Calculated properties

With PBEsol ΔSCF on r2SCAN+rVV10 geometries, we obtain for a surface Hf atom (bonded to 6 O, and to Cl of the adsorbate; 1.3 Å below the adsorbate-free surface's top heavy atom; one of 4 alike) beside reacted PCl3 (split into Cl2P (on Hf and O) and Cl (on Hf)) on bare monoclinic HfO2(-111) (coverage 0.76 per nm²) (remark: its lab check passed, but had no case like this; its calibration, in a metal, may not carry over; other products may be lower; less sure for a transition metal in a compound) a Hf 4f7/2 core-level binding energy (CLBE, from the surface's pre-adsorption vacuum level, aligned to one measured peak) of 21.37 eV.